| formula | case | functional | remark | result |
|---|---|---|---|---|
| H-transfer step from adsorbed Mo(CH2CHCHCH2)3 to the Mo(110) surface, Mo(CH2CHCHCH2)3* → Mo(CH2CHCHCH2)2(CH2CHCHCH)* + H* | - | optB88-vdW//rev-vdW-DF2 | this method puts whole depositions too far uphill | energy of reaction with all species adsorbed separately -1.20 eV |
| clean (110) surface of tungsten | reaction [S]* + Mo(PhEt)2 → [S]Mo(PhEt)* + PhEt (Mo(PhEt)2 = bis(ethylbenzene)molybdenum) at a full inhibitor layer of butanethiol (bound by BuSH → C4H9* + S* + ½ H2; 2.7 per nm²), 1.48 nm² of surface per supercell | rev-vdW-DF2//r2SCAN+rVV10 | not checked against measurements; a structure isn't fully relaxed | ΔE_r for non-interacting reactants going to non-interacting products 1.39 eV |
| the reaction CH3CH* → CH2CH* + H* on Si-terminated TaSi2(10-12) | - | optB88-vdW//rev-vdW-DF2 | not checked against measurements | energy of reaction with all species adsorbed separately 0.12 eV |
| Si0.5Ge0.5(100)-(2×1) with the dangling bond of each dimer atom saturated by one H | reaction Ge-H* + aniline → Ge-NHPh* + H2, 1.22 nm² of surface per supercell | optB88-vdW//r2SCAN+rVV10 | not checked against measurements; one random arrangement of the alloy | ΔE_r for non-interacting reactants going to non-interacting products -0.22 eV |
| clean (0001) surface of ruthenium | reaction C3H7ClSi* → C3H7* + ClSi* at a full inhibitor layer of trichloro(propyl)silane (bound by Si(nPr)Cl3 → SiC3H7Cl* + 2 Cl*; 1.3 per nm²), 1.57 nm² of surface per supercell | rev-vdW-DF2//r2SCAN+rVV10 | r2SCAN+rVV10 missed its lab check on layers' densities and losses; the products may lie far above their lowest places | reaction energy before product desorption 0.27 eV |
| elementary step AlI2* → AlI* + I* at the Al/Sc-terminated (111) surface of Al3Sc | - | rev-vdW-DF2 | this method puts whole depositions too far uphill | energy of reaction with all species adsorbed separately -0.18 eV |
| amorphous SiO2 surface bearing 4.1 OH groups per nm² | reaction Ru(cymene)(chd) → Ru(cymene)* + chd (with further changes of bonds; Ru(cymene)(chd) = (1,3-cyclohexadiene)(p-cymene)ruthenium), 1.45 nm² of surface per supercell | r2SCAN+rVV10 | not checked against measurements; one patch of a glass that a learned potential made; other bonds change too; the slab has a lower form | ΔE_r for non-interacting reactants going to non-interacting products 1.00 eV |
| the reaction MoOI4* → MoI4* + O* on Si-terminated Mo3Si(110) | - | r2SCAN+rVV10//rev-vdW-DF2 | this method puts whole depositions too far uphill | energy of reaction with all species adsorbed separately -0.24 eV |
| the reaction CH2OH* → CHOH* + H* on Si-terminated CoSi2(111) | - | rev-vdW-DF2 | not checked against measurements | energy of reaction with all species adsorbed separately 0.07 eV |
| reaction CH3CNC* + O* → CH2CNC* + OH* on the Rh(111) surface | - | optB88-vdW//rev-vdW-DF2 | not checked against measurements | energy of reaction with all species adsorbed separately 0.35 eV |
| bare anatase TiO2(101) | ligand transfer O* + SF4 → O-SF3* + F*, which hands F to a top Ti atom (originally bonded to 5 O), 1.55 nm² cell | RPBE//r2SCAN+rVV10 | not checked against measurements | product energy with respect to the separated reactants -0.18 eV; E_rxn at the lowest-energy site found, separated reactants → product -0.18 eV |
| decomposition of the OH adsorbate to H and O adatoms on copper (111) | - | rev-vdW-DF2 | not checked against measurements | energy of reaction with all species adsorbed separately 0.57 eV |
| LaF3 (0001) surface | ligand transfer F* + SiCl2(CH3)2 → Cl* + SiFCl(CH3)2, which hands Cl to a top La atom (originally bonded to 9 F), periodic surface cell, 1.33 nm² in area | HSE06-D3(BJ)//r2SCAN+rVV10 | not checked against measurements; other bonds change too | energy change of reaction, separated reactants to products after desorption -0.62 eV; reaction energy with products still adsorbed, relative to the separated reactants -1.47 eV; E_des of the gaseous product 0.86 eV |
| surface reaction TiHCl3* → TiCl3* + H* on the Al-terminated γ-TiAl(110) surface | - | optB88-vdW//rev-vdW-DF2 | this method puts whole depositions too far uphill | energy of reaction with all species adsorbed separately 0.02 eV |
| HCO(a) → CH(a) + O(a) on the Al-terminated (100) face of RuAl | - | optB88-vdW//rev-vdW-DF2 | not checked against measurements | energy of reaction with all species adsorbed separately -0.51 eV |
| reaction Ni(CH2CHCH2)(Cp)* + H* → Ni(CH2CHCH2)* + CpH* on Ni/Si-terminated NiSi(111) | - | RPBE//rev-vdW-DF2 | this method puts whole depositions too far uphill | energy of reaction with all species adsorbed separately -1.64 eV |
| surface reaction SiCl3F(a) → SiCl3(a) + F(a) on the Si termination of hexagonal MoSi2(10-11) | - | rev-vdW-DF2 | not checked against measurements | energy of reaction with all species adsorbed separately -0.25 eV |
| Si(100)-(2×1), with one Cl on each dimer atom | etch step (*Si)2(*SiCl)Si• + ClF3(g) → (*Si)2(*SiCl)SiF + ClF2(g) (the dangling bond taking F from ClF3), 1.18 nm² cell | HSE06-D3(BJ)//r2SCAN+rVV10 | not checked against measurements; a structure isn't fully relaxed; other bonds change too | ΣE(isolated products) − ΣE(isolated reactants) -3.57 eV; desorption energy of the gas-phase product 2.54 eV |
| non-crystalline Si3N4 with 4.3 NH2 and 4.3 NH groups per square nanometre and MoO2Br grafted onto N by reaction of MoO2Br2 with a surface N-H group (HBr released) | reaction MoO2Br* + H2 → MoHOBr(OH)*, 1.16 nm² of surface per supercell | HSE06-D3(BJ)//r2SCAN+rVV10 | not checked against measurements; its edge-sharing tetrahedra may be unusually reactive; one patch of a glass that a learned potential made; the precursor's own reaction is doubtful; the slab has a lower form | E(adsorbed products) − E(separated reactants) 0.55 eV |
| SiHOC(CH3)(CHC(CH3)(O))* → SiH* + acac* on Ir(111) | acac: acetylacetonate | rev-vdW-DF2 | not checked against measurements | energy of reaction with all species adsorbed separately 0.27 eV |
| amorphous InGaZnO4 with 6.9 OH groups per square nanometer | reaction O-H* + O-Si(SiCl3)Cl2* → (O)2Si(SiCl3)Cl* + HCl (later ligand exchange; following O-H* + Si2Cl6 → O-Si(SiCl3)Cl2* + HCl; the grafted Si is bonded to one O of the surface; SiCl3 = trichlorosilyl), slab model with a 1.16 nm² lateral cell | rev-vdW-DF2//r2SCAN+rVV10 | not checked against measurements; may be largely strain; one patch of a glass that a learned potential made | E_rxn to fully separated products 0.25 eV; ΔE_r to the adsorbed product state, prior to desorption -0.20 eV; product desorption energy 0.45 eV |
| a-Si2N2O (NH2: 1.7 nm⁻², OH: 3.4 nm⁻², NH: 3.4 nm⁻²) | reaction O-H* + MoOCl4 → O-MoOCl3* + HCl, 1.18 nm² of surface per supercell | r2SCAN+rVV10 | not checked against measurements; its edge-sharing tetrahedra may be unusually reactive; one patch of a glass that a learned potential made; the slab has a lower form | ΔE_r for non-interacting reactants going to non-interacting products -0.47 eV |
| reaction AlH(dmap)* → AlH* + dmap* on Al/Ni-terminated NiAl(110) | dmap: 1-dimethylamino-2-propoxide | rev-vdW-DF2 | this method puts whole depositions too far uphill | energy of reaction with all species adsorbed separately 0.90 eV |
| elementary step BH2N(C(CH3)(NCH3))(CH3)* → BH2* + Me-amd* on the (111) surface of nickel | Me-amd: N,N'-dimethylacetamidinate | r2SCAN+rVV10//rev-vdW-DF2 | not checked against measurements | energy of reaction with all species adsorbed separately 0.62 eV |
| the reaction Ti(N(CH3)2)2(NH2)* → Ti(N(CH3)2)2(NH)* + H* on N/Ti-terminated TiN(100) | - | RPBE//rev-vdW-DF2 | this method puts whole depositions too far uphill | energy of reaction with all species adsorbed separately 0.18 eV |
| Si52N56H16 model of Si-rich a-SiN:H with 13% hydrogen content | reaction Si-N + HF → Si-F + H-N of one molecule with one Si-N bond, one 1.75 Å Si–N linkage selected for low TS energy, attack at the Si center bearing 3 N and 1 Si, leaving N bridging 3 Si at 113° and 116° to the linkage | rev-vdW-DF2 on r2SCAN+rVV10 geometries | the same calculation in r2SCAN+rVV10 missed its lab check on reaction energies; the glass is a bond-switching model; the attacked bond doesn't fully break | ΔE_rxn (vs. free molecule + empty glass, negative = favourable) -0.81 eV |
| CaMgSi2O6 in non-crystalline form | reaction Ca-O + H2O → Ca-OH + H-O of one molecule with one Ca-O bond, at one 2.24 Å bond picked for a low transition state, with the attacked Ca bonded to 5 O, and the leaving O to 1 Si, 1 Mg and 1 Ca at angles of 99° and 107° to the bond | r2SCAN+rVV10 | this method missed its lab check on reaction energies; a learned potential made the glass; other bonds change too; the search is unsure in glasses with a metal; the attacked bond doesn't fully break | ΔE_rxn (vs. free molecule + empty glass, negative = favourable) -1.01 eV |
| a-SiBCN containing 8 at.% H (Si28B24N54C8H10 cell) | reaction Si-C + H2O → Si-OH + H-C of one molecule with one Si-C bond, at a typical Si–C linkage of 1.81 Å, target Si bonded to 2 N and 2 C, leaving C to 2 B and 2 Si, with Si–C–X angles of 81°, 104° and 132° | rev-vdW-DF2 on r2SCAN+rVV10 geometries | the same calculation in r2SCAN+rVV10 missed its lab check on reaction energies; the glass is a bond-switching model; other bonds change too; this glass's gap and easiest reactions may be those of defects; the attacked bond doesn't fully break | ΔE_rxn (vs. free molecule + empty glass, negative = favourable) 2.18 eV |
| decomposition CH2CH* → CH2C* + H* over Si-terminated PtSi(011), indexed with b < a < c | - | optB88-vdW//rev-vdW-DF2 | not checked against measurements; the surface itself rearranges | energy of reaction with all species adsorbed separately 0.79 eV |
| elementary step cyclo[C(CH2CH3)(SiH3)CHCHCHCH]* → cyclo[C(CH2CH3)(SiH2)CHCHCHCH]* + H* over Si-terminated IrSi(011) (lattice parameters b < a < c) | - | r2SCAN+rVV10//rev-vdW-DF2 | not checked against measurements | energy of reaction with all species adsorbed separately -1.77 eV |
| Ta(CH3)3Cl* + AlH(CH3)2Cl* → TaH(CH3)3Cl* + Al(CH3)2Cl* on Al3Ta(110) (Al termination) | - | rev-vdW-DF2 | this method puts whole depositions too far uphill | energy of reaction with all species adsorbed separately -0.14 eV |